We ran PET-MAD-S 1.6 (machine-learned potential) on AlSb (+1.6% uniaxial strain along [110]) and found that its strain energy is 1.689 meV atom⁻¹ and its axial stress under uniaxial loading (tensile positive) is 1.148 GPa.
We ran MACE-MPA-0 (machine-learned potential) on rhombohedral GaLaO3 (space group R-3c) (+1.5% biaxial strain in the (0001) plane, other dimensions held) and found that its strain energy is 6.968 meV atom⁻¹ and its mean biaxial stress (tension positive) is 5.934 GPa.
We ran PBEsol on vacancy-ordered double perovskite Rb2SnCl6 (space group Fm-3m) (-3% uniaxial strain along [110]) and found that its strain energy is 1.767 meV atom⁻¹ and its axial stress under uniaxial loading (tensile positive) is -0.709 GPa.
We ran MACE-MPA-0 (machine-learned potential) on orthorhombic IrO5W (space group Amm2) (+1.6% biaxial strain in the (001) plane, other dimensions held) and found that its strain energy is 9.926 meV atom⁻¹ and its mean biaxial stress (tension positive) is 6.928 GPa.
When tetragonal GeSc2Se2Te2 (space group I-4m2) (+0.75% uniaxial strain along [100]) is calculated with PET-OMAD-S (machine-learned potential), the strain energy is 0.590 meV atom⁻¹ and the axial stress under uniaxial loading (tensile positive) is 0.984 GPa.
We ran PBEsol on tetragonal AgAl9CuIr (space group P4mm) (+0.75% biaxial strain in the (001) plane) (remark: doubtful) and found that its strain energy is 0.725 meV atom⁻¹.
We ran PET-OMAD-S+D3(BJ) (machine-learned potential) on monoclinic InN5Sc3Y (space group Cm) (-1% biaxial strain in the (010) plane) and found that its strain energy is 3.141 meV atom⁻¹ and its mean biaxial stress (tension positive) is -4.286 GPa.
When tetragonal CaHMgN (space group I41md) (-1.5% biaxial strain in the (100) plane) is calculated with PBE, the strain energy is 2.927 meV atom⁻¹ and the mean biaxial stress (tension positive) is -2.361 GPa.